Computed values

* Pt2CoVSi4 (space group Pm): PBE mean V-site bond distance (CN = 10) 2.661 angstrom